DFT (PBE) run on Cu2ClI (space group Pmc21), (010) surface, slab thickness = 21.0 Å finished: average nearest-neighbor distance = 2.426 angstrom, slab thickness d between the centres of the outermost atoms = 18.71 angstrom, minimum interatomic distance = 2.348 angstrom
DFT (PBEsol) run on B2 nickel monoaluminide (space group Pm-3m), (110) surface, slab thickness = 8.1 Å finished: average nearest-neighbor distance = 2.431 angstrom, slab thickness d between the centres of the outermost atoms = 6.221 angstrom, minimum interatomic distance = 2.386 angstrom
DFT (PBE) run on C3Si (space group R3m), (11-20) surface, 7.1 Å film finished: average nearest-neighbor distance = 1.589 angstrom, slab thickness d between the centres of the outermost atoms = 5.935 angstrom, minimum interatomic distance = 1.433 angstrom
DFT (PBEsol) run on BiSb3Te5Se, sheet finished: average nearest-neighbor distance = 2.941 angstrom, vertical height h between the lowest and highest atoms = 7.488 angstrom, unit-cell edge length a = 4.221 angstrom, b = 7.324 angstrom, average distance from Te to its 3 nearest neighbors = 3.055 angstrom, average distance from Se to its 3 nearest neighbors = 2.804 angstrom
DFT (PBE) run on ZrHfSi2 (space group Pmc21), (010) surface, slab thickness = 10.6 Å finished: average nearest-neighbor distance = 2.574 angstrom, slab thickness d between the centres of the outermost atoms = 9.517 angstrom, minimum interatomic distance = 2.423 angstrom
PBE+D3(BJ) run on Zr3HfSe8 (space group P-3m1), 2D form, 3L finished: average nearest-neighbor distance = 2.677 angstrom, vertical height h between the lowest and highest atoms = 15.30 angstrom, average interlayer distance d = 6.056 angstrom
PBE+D3(BJ) run on Bi2MnSe2Te2 (space group R3m), 2D form, 1-layer finished: average nearest-neighbor distance = 2.865 angstrom, vertical height h between the lowest and highest atoms = 10.46 angstrom, unit-cell edge length a = 4.146 angstrom
DFT (PBEsol) run on NbZrTa2HfC5 (space group Imm2), (010) surface, slab thickness = 4.5 Å finished: average nearest-neighbor distance = 2.179 angstrom, slab thickness d between the centres of the outermost atoms = 2.487 angstrom, minimum interatomic distance = 2.096 angstrom
DFT-LDA run on AlGa2Sb3 (space group P3m1), (11-20) surface, slab thickness = 8.6 Å finished: average nearest-neighbor distance = 2.622 angstrom, slab thickness d between the centres of the outermost atoms = 7.133 angstrom, minimum interatomic distance = 2.604 angstrom
DFT (PBE) run on PdCoFe (space group I4mm), (100) surface, slab thickness = 5.6 Å finished: average nearest-neighbor distance = 2.445 angstrom, slab thickness d between the centres of the outermost atoms = 4.136 angstrom, minimum interatomic distance = 2.344 angstrom
DFT (PBE) run on TaV2Nb3N6 (space group P-62m), (10-10) surface, 4.3 Å film finished: average nearest-neighbor distance = 2.037 angstrom, slab thickness d between the centres of the outermost atoms = 2.825 angstrom, minimum interatomic distance = 1.963 angstrom
DFT (PBE) run on zirconium monosulfide (space group P4/nmm), (110) surface, slab thickness = 7.7 Å finished: average nearest-neighbor distance = 2.530 angstrom, slab thickness d between the centres of the outermost atoms = 5.573 angstrom, minimum interatomic distance = 2.437 angstrom
DFT (PBEsol) run on AuPd2Mn3 (space group Cmmm), (010) surface, slab thickness = 18.1 Å finished: average nearest-neighbor distance = 2.682 angstrom, slab thickness d between the centres of the outermost atoms = 16.38 angstrom, minimum interatomic distance = 2.633 angstrom
r2SCAN meta-GGA run on Ga3Al2Sb5 (space group Imm2), (100) surface, 6.5 Å film finished: average nearest-neighbor distance = 2.656 angstrom, slab thickness d between the centres of the outermost atoms = 4.871 angstrom, minimum interatomic distance = 2.640 angstrom
DFT (PBE) run on eta-Sn4Au (space group Ccce), (001) surface, slab thickness = 13.3 Å finished: average nearest-neighbor distance = 2.836 angstrom, slab thickness d between the centres of the outermost atoms = 12.25 angstrom, minimum interatomic distance = 2.755 angstrom
DFT (PBE) run on SnCoRu2 (space group Fm-3m), (110) surface, slab thickness = 4.4 Å finished: average nearest-neighbor distance = 2.512 angstrom, slab thickness d between the centres of the outermost atoms = 3.076 angstrom, minimum interatomic distance = 2.426 angstrom